Simulation summary

6H-SiC (space group P63mc), started as P63mc (form 2)
functional: PET-OMat-S (machine-learned potential)
total-energy difference E − E_P3m1: -540.9 meV per atom